Calculated properties

| compound | space group | system | theory | remark | result |
|---|---|---|---|---|---|
| monoclinic Co5Fe2 | C2/m | - | r2SCAN meta-GGA | - | calculated band gap 0.0 eV |
| tetragonal P2Rh5Y2 | P4/mmm | - | PBEsol+SOC | doubtful | density of states within about 0.2 eV of the Fermi level 0.484 states/eV per atom |
| InBiSSe2 | P3m1 | - | r2SCAN meta-GGA | doubtful | mean electron effective mass 0.18 m_e |
| rhombohedral Cr3Ge2W3 | R32 | - | DFT (PBEsol) | - | volume 13 Å³/atom |
| tetragonal As4CaLaNi4 | P4/mmm | - | DFT (PBEsol) | - | volume 16 Å³/atom |
| SnHgS2 | P3m1 | - | HSE06 hybrid DFT | - | calculated smallest direct gap 1.275 eV |
| orthorhombic ordered Ga0.5Al0.5Bi | Aem2 | - | DFT (PBEsol) | - | energy relative to the I-42d order -0.492 meV/atom |
| orthorhombic ordered TiSbTe0.5Se0.5 | Imm2 | at 1.5 GPa | r2SCAN meta-GGA | - | volume 22 Å³/atom |
| IrB | P-6m2 | - | HSE06 hybrid DFT | - | calculated band gap 0.0 eV |
| hexagonal LiO2Y | P63/mmc | - | AM05 | - | calculated band gap 3.4 eV |
| tetragonal silver aluminum sulfide (AgAlS2) | P42/m | - | DFT (PBEsol) | - | elastic constant C13 3.66 GPa; elastic constant C33 61.21 GPa; elastic constant C44 2.69 GPa; Poisson's ratio (Hill average) 0.254; longitudinal speed of sound in a polycrystal 2.353 km/s; transverse speed of sound in a polycrystal 1.352 km/s |
| tetragonal Fe4W | I4/m | - | PET-OMat-S (machine-learned potential) | - | elastic constant C44 140.4 GPa; Poisson's ratio (Hill average) 0.262; longitudinal speed of sound in a polycrystal 4.592 km/s; transverse speed of sound in a polycrystal 2.607 km/s; elastic Debye temperature 381.6 K |
| orthorhombic GaNb6Ti | Amm2 | - | MACE-MPA-0 (machine-learned potential) | - | shear modulus (Hill average) 37.00 GPa; Young's modulus (Hill average) 103.0 GPa; Poisson's ratio (Hill average) 0.392; longitudinal speed of sound in a polycrystal 5.128 km/s; transverse speed of sound in a polycrystal 2.158 km/s; elastic Debye temperature 279.1 K |
| monoclinic C14H24N2NiO15P4 | C2/c | (001) biaxial strain, ε = -1% | r²SCAN+rVV10 | - | largest spin moment on one atom 1.685 μB |
| triclinic NaC9H7O7 | P-1 | -0.5% [001] uniaxial strain | r²SCAN+D3(BJ) | - | lowest optical phonon at the zone centre (negative if imaginary) 56.72 cm⁻¹; mean electronic relative permittivity 2.680; long-wavelength refractive index (mean over directions) 1.637 |
| monoclinic CdCuS2Tl | P2/c | - | DFT (PBEsol) | - | density 6.199 g/cm³; mean distance to the nearest neighbour 2.424 Å; lattice constant a 6.935 Å; lattice constant b 5.060 Å; lattice constant c 7.004 Å; β of the conventional cell 104.4 ° |
| C9H8BrNS | P-1 | - | DFT-LDA | - | calculated smallest direct gap 1.866 eV |
| BaCd2 | Imma | - | DFT (PBEsol) | - | bulk modulus 33 GPa |
| Ti6O | P-31m | +1% uniaxial strain along [0001] | r2SCAN meta-GGA | - | calculated band gap 0.0 eV |
| C8H6S2 | P21/c | +1.5% uniaxial strain along [001], other dimensions held | r²SCAN+D3(BJ) | doubtful | hole mass (harmonic mean over directions) 4.071 m_e |
| triclinic C3H7PO2 | P-1 | - | rVV10 | - | formation energy -0.4 eV/atom |
| cubic Cs2I6Ru | Fm-3m | in the Rb2RuI6 lattice | SCAN+rVV10 | - | largest spin moment on one atom 1.415 μB |
| Ti3Nb3Pt2 | Pmm2 | - | r2SCAN meta-GGA | - | density of states within about 0.2 eV of the Fermi level 0.619 states/eV per atom; shear modulus (Hill average) 97.23 GPa; Young's modulus (Hill average) 250.4 GPa; Poisson's ratio (Hill average) 0.288; longitudinal speed of sound in a polycrystal 5.662 km/s; transverse speed of sound in a polycrystal 3.091 km/s |
| tetragonal Ge2NpPt2 | I4/mmm | - | DFT (PBEsol) | not the ground state | density of states within about 0.2 eV of the Fermi level 1.866 states/eV per atom; spin polarisation near the Fermi level 53.60 %; elastic constant C11 162.6 GPa; elastic constant C12 85.95 GPa; elastic constant C13 149.1 GPa; elastic constant C33 232.7 GPa |
| orthorhombic HgTi2Zr2 | Cmmm | - | DFT-LDA | - | density of states within about 0.2 eV of the Fermi level 1.238 states/eV per atom |
| tetragonal Bi4LiPt3Sr2 | P-4m2 | - | WC | - | calculated band gap 0.0 eV |
| TaMnSe5 | P21/m | spins ferromagnetic | r²SCAN+rVV10 | - | density of states within about 0.4 eV of the Fermi level 0.262 states/eV per atom; spin polarisation near the Fermi level 63.26 %; largest spin moment on one atom 3.788 μB |
| CuF3 | C2/m | - | DFT-LDA | doubtful: a missing or small moment may come from starting with too little spin, or none | net magnetic moment 0.0 μB/atom |
| K2AgAuO2 | C2/m | - | r²SCAN+D3(BJ) | - | formation energy -0.9 eV/atom |
| monoclinic CoMn4Pt3 | C2/m | - | HSE06 hybrid DFT | not the ground state | net magnetic moment 2.5 μB/atom |
| trigonal tin(II) bromide (SnBr2) | P-3m1 | in the GeBr2 lattice | BEEF-vdW | - | elastic constant C33 28.80 GPa; elastic constant C44 6.40 GPa; Poisson's ratio (Hill average) 0.351 |
| tetragonal Be2Hg2MgSe5 | I-4m2 | - | GW (G₀W₀@PBEsol) | - | calculated smallest direct gap 1.579 eV |